Computed values

According to r²SCAN, SrCaYBiO₆ in P-1 has a modulus of elasticity in shear of 68 GPa and a Young's modulus (Y) of 175 GPa.
According to r2SCAN+rVV10, Al₂(CN₂)₃ in R-3c has a modulus of elasticity in shear of 56 GPa and a Young's modulus (Y) of 145 GPa.
At the r²SCAN level, LaZrSbO₆ in P312 shows a modulus of elasticity in shear of 55 GPa and a Young's modulus (Y) of 146 GPa.
At the r2SCAN+rVV10 level, K₃BiO₃ in P2₁3 shows a modulus of elasticity in shear of 12 GPa and a Young's modulus (Y) of 31 GPa.
At the r²SCAN level, LaMg₂Ni₉ in R-3m shows a modulus of elasticity in shear of 65 GPa and a Young's modulus (Y) of 169 GPa.
At the r²SCAN level, NbFe₃Ni₁₂ in P4/mmm shows a modulus of elasticity in shear of 104 GPa and a Young's modulus (Y) of 269 GPa.
At the r2SCAN+U level, AlVMoO₇ in Pnma shows a modulus of elasticity in shear of 41 GPa and a Young's modulus (Y) of 106 GPa.
At the r²SCAN level, Ca₂Zn₇Ga in P-4m2 shows a modulus of elasticity in shear of 22 GPa and a Young's modulus (Y) of 60 GPa.
At the r²SCAN level, Ag4Ga in P21/m shows a modulus of elasticity in shear of 21 GPa and a Young's modulus (Y) of 58 GPa.
At the r²SCAN level, langasite-type La₃Ga₅SnO₁₄ shows a modulus of elasticity in shear of 47 GPa and a Young's modulus (Y) of 127 GPa.
At the r²SCAN level, ZrNbC₂ in R-3m shows a modulus of elasticity in shear of 198 GPa and a Young's modulus (Y) of 477 GPa. In the lab, Zr0.5Nb0.5C (alloy, Fm-3m) shows a Young's modulus of 451 GPa (before irradiation).
According to r²SCAN, ZnInAlTe₄ in I-4 has a modulus of elasticity in shear of 19 GPa and a Young's modulus (Y) of 46 GPa.
At the r2SCAN+rVV10 level, GeSbTe₃ in R-3 shows a modulus of elasticity in shear of 15 GPa and a Young's modulus (Y) of 37 GPa.
At the r²SCAN level, Sr₃Ir(CN)₃ in P6₃/m shows a modulus of elasticity in shear of 22 GPa and a Young's modulus (Y) of 60 GPa.
At the r2SCAN+rVV10 level, SnSe2 in R-3m shows a modulus of elasticity in shear of 18 GPa and a Young's modulus (Y) of 46 GPa.
At the r2SCAN+rVV10 level, ErNi₂P₂ in I4/mmm shows a modulus of elasticity in shear of 96 GPa and a Young's modulus (Y) of 241 GPa.